First-principles data

Task: estimate the ωB97M-V//ωB97X-D3(BJ) result for gas-phase ligand exchange between IrF$_{6}$ and GeH$_{4}$ to form IrHF$_{5}$ and GeH$_{3}$F (remark: not checked against measurements; strong spin-orbit coupling is left out).
Answer: heat of reaction ΔH at 298 K -70.2 kJ mol⁻¹, ΔG of reaction at 100 °C and 1 bar -87.5 kJ mol⁻¹, ΔG of reaction at 200 °C and 1 bar -91.7 kJ mol⁻¹, ΔG of reaction at 300 °C and 1 bar -95.8 kJ mol⁻¹ and ΔG of reaction at 400 °C and 1 bar -99.8 kJ mol⁻¹